DFT results

compound, symmetry, system, method, remark, result
Ir7Y3B2, C2/m, "neutral Ir vacancy defect (6-fold site), 36-atom supercell, elemental reference states", HSE, doubtful: it includes the strain energy of another functional's geometry, defect formation energy 2.62 eV
AlPt2MgCa, -, "(100)-oriented film, thickness ≈ 10 Å, Ga substituted for the outermost Al", GGA-PBEsol, -, electron work function 3.76 eV
Al5P3As2, C2, -, HISS, doubtful, effective mass of electrons 0.31 m₀
AlB2-type TiB2, P6/mmm, "La substituting for Ti, 1 in 8", revTPSS, -, density of electronic states g(E) within roughly 0.4 eV on either side of the Fermi level 0.172 states/eV per atom